Ga2 Nb1 Zn1 (P4/mmm) / DFT (r2SCAN) / density: 8.06 g/cm³ / energy above competing phases: 95 meV/atom / cohesive energy: 3.63 eV/atom / states at Fermi level: 0.41 per eV per atom
Gd2 H4 S1 (R-3m) / DFT (r2SCAN) / density: 6.73 g/cm³ / energy above competing phases: -23 meV/atom / cohesive energy: 4.06 eV/atom
Cl2 Li1 S1 Sb1 (Cmcm) / r2SCAN+rVV10 / density: 3.54 g/cm³ / cohesive energy: 3.23 eV/atom
CsBa2I4Cl (I4/mcm) / r2SCAN+rVV10 / density: 4.73 g/cm³ / energy above competing phases: 65 meV/atom / cohesive energy: 3.71 eV/atom
Au1 In1 Mg2 (F-43m) / DFT (r2SCAN) / density: 7.68 g/cm³ / energy above competing phases: 184 meV/atom / cohesive energy: 2.53 eV/atom / states at Fermi level: 0.32 per eV per atom
S1 Tl2 (P-3m1) / r2SCAN+rVV10 / density: 8.13 g/cm³ / energy above competing phases: 18 meV/atom / cohesive energy: 2.99 eV/atom / states at Fermi level: 0.06 per eV per atom; vs lab value: S1 Tl2 (R-3): density 8.4 g/cm³, cohesive energy 2.52 eV per atom (heats of formation)
Li2PdZnGa2 (P-3m1) / DFT (r2SCAN) / density: 6.45 g/cm³ / energy above competing phases: 61 meV/atom / cohesive energy: 2.81 eV/atom / states at Fermi level: 0.26 per eV per atom
Cl4 Mg1 Rb2 (I4/mmm) / r2SCAN+rVV10 / density: 2.84 g/cm³ / energy above competing phases: -3 meV/atom / cohesive energy: 3.56 eV/atom
O4 S1 Zn1 (I-4) / DFT (r2SCAN) / density: 2.99 g/cm³ / energy above competing phases: 15 meV/atom / cohesive energy: 4.18 eV/atom; vs lab value: O4 S1 Zn1 (Pnma): cohesive energy 2389 kJ/mol, or 4.1267 eV per atom (enthalpy of atomisation at 298.15 K); O4 S1 Zn1 (orthorhombic, Pnma): density 3.8 g/cm³ (298 K)
Al2 S4 Zn1 (I-4) / DFT (r2SCAN) / density: 2.82 g/cm³ / energy above competing phases: -23 meV/atom / cohesive energy: 4.12 eV/atom; vs lab value: Al2 S4 Zn1 (wurtzite, P63mc): density 2.727 g/cm³ (calculated from lattice parameters)
chalcopyrite AgGaSe2 (I-42d) / r2SCAN+rVV10 / density: 5.69 g/cm³ / energy above competing phases: -28 meV/atom / cohesive energy: 3.42 eV/atom; vs lab value: density 5.7 g/cm³ (chalcopyrite, 298 K), cohesive energy 3.651 eV per atom (mass spectrometry)
Ca3BC2H (P4/mmm) / DFT (r2SCAN) / density: 2.42 g/cm³ / energy above competing phases: 94 meV/atom / cohesive energy: 4.56 eV/atom / states at Fermi level: 0.19 per eV per atom
Li1 O4 Tc1 (Fd-3m) / DFT (PBEsol) / density: 3.48 g/cm³
Cr1 Mg2 Mn1 Te4 (C2) / r2SCAN+rVV10 / density: 4.37 g/cm³ / cohesive energy: 3.24 eV/atom
Li2 S1 (P4/nmm) / DFT (r2SCAN) / density: 1.74 g/cm³ / cohesive energy: 3.46 eV/atom; vs lab value: Li2 S1 (Fm-3m): density 1.7 g/cm³, cohesive energy 3.59 eV per atom (heats of formation)
B2 O6 Ra1 Sn1 (R-3) / r2SCAN+rVV10 / density: 5.82 g/cm³ / energy above competing phases: -21 meV/atom / cohesive energy: 6.11 eV/atom
Co1 F6 Li3 (Pna21) / r2SCAN+U / density: 3.26 g/cm³ / energy above competing phases: 2 meV/atom
Hf2BTe MAX phase / DFT (r2SCAN) / density: 11.00 g/cm³ / energy above competing phases: -27 meV/atom / cohesive energy: 6.16 eV/atom / states at Fermi level: 0.47 per eV per atom
Ti3Ni3Sb4 (I-43d) / DFT (r2SCAN) / density: 7.68 g/cm³ / cohesive energy: 4.25 eV/atom
As1 Au1 Ge1 (P213) / DFT (PBE) / density: 9.40 g/cm³ / energy above competing phases: 62 meV/atom / cohesive energy: 3.28 eV/atom / states at Fermi level: 0.27 per eV per atom
AcB2C2 (I4/mcm) / DFT (r2SCAN) / density: 7.26 g/cm³ / energy above competing phases: -47 meV/atom / cohesive energy: 6.65 eV/atom / states at Fermi level: 0.14 per eV per atom
Ti2InC MAX phase / DFT (r2SCAN) / density: 6.15 g/cm³ / energy above competing phases: -43 meV/atom / cohesive energy: 5.64 eV/atom / states at Fermi level: 0.28 per eV per atom; vs lab value: density 6.19 g/cm³ (X-ray diffraction)
Bi2 O2 S1 (Pnnm) / DFT (r2SCAN) / density: 8.87 g/cm³ / energy above competing phases: -29 meV/atom / cohesive energy: 3.68 eV/atom
LaPd2Al3 (P6/mmm) / DFT (r2SCAN) / density: 6.41 g/cm³ / energy above competing phases: -42 meV/atom / states at Fermi level: 0.44 per eV per atom
LiInBr4 (I-4) / r2SCAN+rVV10 / density: 3.92 g/cm³ / energy above competing phases: 45 meV/atom / cohesive energy: 2.90 eV/atom
Ag6 Cl1 F2 (P-3m1) / r2SCAN+rVV10 / density: 8.33 g/cm³ / energy above competing phases: 76 meV/atom / cohesive energy: 3.10 eV/atom / states at Fermi level: 0.12 per eV per atom
Au1 Pd2 Y1 (P4/mmm) / DFT (r2SCAN) / density: 11.63 g/cm³ / cohesive energy: 4.80 eV/atom / states at Fermi level: 0.178 per eV per atom
Zr2NCl2 (P-3m1) / DFT (r2SCAN) / density: 4.77 g/cm³ / energy above competing phases: -9 meV/atom / states at Fermi level: 0.24 per eV per atom
In1 Pd4 Pt1 Si1 (P4/mmm) / DFT (r2SCAN) / density: 11.53 g/cm³ / cohesive energy: 4.76 eV/atom / states at Fermi level: 0.282 per eV per atom
Br1 Si1 Y2 (R-3m) / DFT (r2SCAN) / density: 4.51 g/cm³ / cohesive energy: 4.76 eV/atom / states at Fermi level: 0.427 per eV per atom
Cs2WO4 (Fd-3m) / DFT (r2SCAN) / density: 5.38 g/cm³ / cohesive energy: 5.25 eV/atom
Br6 Ge2 Ra1 (P4/mmm) / r2SCAN+rVV10 / density: 4.37 g/cm³ / energy above competing phases: 78 meV/atom / cohesive energy: 3.21 eV/atom